HSE06 on r²SCAN geometries run on amorphous InGaZnO4, O atom (bonded to 1 In, 1 Ga and 2 Zn; 2.58 Å from the defect) at an O vacancy holding one H (charge -1; as H on metal; the missing O was bonded to 1 In, 1 Ga and 2 Zn; nearest metals Ga at 2.0 Å, In at 2.1 Å, Zn at 2.3 Å, Zn at 2.4 Å and In at 3.6 Å) (remark: such values missed their lab check; a learned potential made the glass; it may ionize in a larger cell; metals trap two of the electrons, and in HSE06 such forms are almost never as stable as charge +1) finished: C_Q (e²qQ/h) of ¹⁷O = 2.94 MHz